* a C dangling bond (backed by three C, a C on a Si site of the top layer) with P in place of the C near the interface of SiO2 on the polar faces of 4H-SiC (model 4), 1.1 Å into the 4H-SiC from interface 1, the Si face, (0001), of 4H-SiC against SiO2: HSE (remark: one site in one model) total spin magnetisation in charge state 0 0.00 Bohr magnetons, d_min of the P atom (bond to C, q = 0) 1.889 angstrom, IAO charge of the P atom, charge state 0 0.57 e
* C on O's site with added H near the interface of amorphous SiO2 on amorphous InGaZnO4 (model 2), 1.7 Å into the amorphous SiO2 from interface 1: HSE (remark: one site in one model) total spin magnetisation in charge state +1 0.00 Bohr magnetons